Computed values

1. HfN (P6_3/mmc): MS-PBEl (remark: doubtful) mean Fermi velocity 5.159 10⁵ m/s
2. CoPdAu2Sn4 (C2/m), -2.4% (100) biaxial strain, out-of-plane dimension fixed: PBEsol+DMFT largest lasting moment of a d shell in the paramagnet 0.242 μB, largest instantaneous moment of a d shell 1.358 μB, mass enhancement of the quasiparticles 1.198
3. Y4SnPTe2 (Imma): HSE03 density of states within about 0.4 eV of the Fermi level 0.242 states/eV per atom
4. InSbSeTe2 (R3m): LDA energy of formation -0.24 eV per atom